Computed values

Formula; Case; Method; Remark; ¹⁷O quadrupolar coupling constant C_Q [MHz]; Asymmetry ηQ of the quadrupole coupling tensor
a-InZnO (In:Zn = 1:3); "O atom (bonded to 2 In and 2 Zn; 3.93 Å from the defect) at an O vacancy holding one H (charge -1; as H on metal; the missing O was bonded to 3 In and 1 Zn; nearest metals In at 1.6 Å, In at 2.0 Å, Zn at 2.3 Å, In at 2.7 Å and In at 3.6 Å)"; r2SCAN; "such values missed their lab check; a learned potential made the glass; it may ionize in a larger cell; metals trap two of the electrons, and in HSE06 such forms are almost never as stable as charge +1"; 2.89; 0.74